Computed values

As measured, BeS (F-43m) has a band gap of 5.5 eV. Within DD-RSH-CAM, wurtzite beryllium sulphide (P6_3mc, hexagonal) is found to have a theoretical band gap of 5.27 eV.
SrCaAs2O7 (C2, monoclinic) was studied in DFT-HSE06, where its theoretical band gap equals 5.60 eV.
Within DFT-HSE06, HgCrF8 (P-1, triclinic) is found to have a theoretical band gap of 0.75 eV.
Experiment gives Ta2O5 (phase not stated) a band gap of 3.9 eV. Ta2O5 (C2/m) was studied in DFT-HSE06, where its theoretical band gap equals 3.83 eV.
Within r²SCAN+rVV10, NiNb2S5 (Cmcm, orthorhombic) is found to have a theoretical band gap of 0.00 eV.
Within GW (G0W0 from r²SCAN), LiZnVO4 (Pc) is found to have a theoretical band gap of 5.72 eV.
AgBaTeF (P4/nmm, tetragonal) was studied in DFT-HSE06, where its theoretical band gap equals 2.44 eV.
Li2PtSe2 (Cmc2_1, orthorhombic) was studied in DFT-HSE06, where its theoretical band gap equals 1.53 eV.